ωB97M-V/SMD//B3LYP-D4 predicts that the fourth intermediate in the aqueous cleavage of the Si-N bond of Si(NHSiH3)(NH2)2-NH2 (a cluster model of silicon nitride) by HF with HCl (3 further explicit waters, etchant at 1 mol/L, its parts already together, associative path; at this point: adduct) has a Wiberg index of the scissile Si–N bond to the leaving group of 0.44, a charge of the central Si in Knizia's intrinsic atomic orbital scheme of 1.74 e, a leaving N atom charge (IAO) of -0.76 e and a Wiberg bond index (WBI) for the new Si-O bond of 0.72.